Crystal, Case, Theory, Remark, "Energy change from the stoichiometric interface (relative to N2 at 0 K, uncorrected) [eV per N added]"
Pca2_1 Hf0.5Zr0.5O2(001) ferroelectric capacitor with RuAl(110) top and bottom electrodes in short circuit, "8 cation planes thick, ordered alloy, CsCl-type RuAl strained to fit the film, abrupt single-domain model, polarization counted from cubic fluorite, with 1/2 N added for each outermost cation at its top interface, polarized away from the top interface", spin-polarized r2SCAN+rVV10 on geometries relaxed without spin, not checked against measurements; includes any change in the interface's reconstruction, -1.01
slab of hexagonal wurtzite Al0.67Sc0.33N(0001) in contact on both sides with the (0001) surface of short-circuited ruthenium electrodes, "8 cation planes thick, ordered alloy with zigzag chains of the rarer cation, hcp Ru strained to fit the film, abrupt single-domain model, with 1 N added for each outermost cation at its top interface, polarized toward the top interface", RPBE on r2SCAN+rVV10 geometries, not checked against measurements; includes any change in the interface's reconstruction, -0.40